{"compound": "fluorinated (001) surface of monoclinic HfO2 with a bridging F coverage of 7.6 nm⁻²", "system": "Hf atom (bonded to 4 Cl, and to O and F of the surface) of intact adsorbed HfCl4, coverage 0.95 per nm²", "method": "PBEsol ΔSCF on r²SCAN+rVV10 geometries", "remark": "its lab check passed, but had no case like this; one of several forms of this termination; the surface is metastable, as it has a lower form; its calibration, in a metal, may not carry over; less sure for a transition metal in a compound", "core-level Hf 4f7/2 binding energy (from the vacuum level of the adsorbate-free surface, calibrated to one measured line) [eV]": 22.60}